First-principles data

In<sub>4</sub>AlP<sub>3</sub>Bi<sub>2</sub> [#119] / PBEsol / energy of formation -0.04 eV/atom
AgYSi [#194] / HSE06 / lowest optical phonon at the zone centre (negative if imaginary) -110.0 cm⁻¹
SnNiMn [#216] / WC / net moment 1.06 μB/atom
K<sub>3</sub>BrI<sub>2</sub> [#44] / B3PW91 / calculated smallest direct gap 5.413 eV
calcium bromide [#62] / HSE06 / density 3.149 g/cm³ / mean distance to the nearest neighbour 2.910 Å / lattice constant a 14.24 Å / lattice constant b 4.324 Å / lattice constant c 6.844 Å / mean distance from the Br site to its 3 nearest neighbours 2.914 Å; vs experimental value: CaBr2 (Pnnm): density 3.38 g/cm³ (298 K)
CuAuZr<sub>4</sub> [#97] / r²SCAN / volume 20.2 Å³/atom
BaLi2O2 [I41/amd] / LDA (remark: doubtful: it includes the strain energy of another functional's geometry) / energy of formation -2.13 eV/atom
Ni<sub>9</sub>Fe<sub>2</sub>Cr [#123] / PBEsol / density 9.015 g/cm³ / mean distance to the nearest neighbour 2.465 Å / lattice constant a 3.486 Å / lattice constant c 10.49 Å / mean distance from the Fe site to its 12 nearest neighbours 2.468 Å